cubic RhSi (No. 198), random distribution of Rh on the Si sublattice, c = 6.2/100 per lattice site, or 12% relative to Si sites only; PBEsol; typical Si–Si nearest-neighbor distance 2.84 Å; typical nearest-neighbor distance from Si to Rh 2.41 Å; typical Rh–Rh nearest-neighbor distance 2.69 Å
cubic Ni₃Si (No. 221), random distribution of Si on the Ni sublattice, c = 5.8/100 per lattice site, or 8% relative to Ni sites only; PBEsol; typical Si–Si nearest-neighbor distance 2.61 Å; typical nearest-neighbor distance from Si to Ni 2.34 Å; typical Ni–Ni nearest-neighbor distance 2.43 Å